DFT results

ZnF₂ on Mo(110)
functional: detailed balance with unit sticking on r²SCAN+rVV10//rev-vdW-DF2
remark: the same calculation in rev-vdW-DF2 missed its lab check on binding energies; an adsorbate has partly split; some starts fell apart, so it may be short-lived
log10 of the desorption rate constant in s⁻¹ (200 °C): -16.2
log10 of the desorption rate constant in s⁻¹ (300 °C): -10.7
log10 of the desorption rate constant in s⁻¹ (400 °C): -6.9

Si-terminated MoSi₂(10-11) slab (hexagonal bulk structure) with SiCl₂ adsorbed
functional: detailed balance with unit sticking on optB88-vdW//rev-vdW-DF2
remark: the same calculation in rev-vdW-DF2 missed its lab check on binding energies; some starts fell apart, so it may be short-lived
log10 of the desorption rate constant in s⁻¹ (200 °C): -7.3
log10 of the desorption rate constant in s⁻¹ (300 °C): -3.1
log10 of the desorption rate constant in s⁻¹ (400 °C): -0.1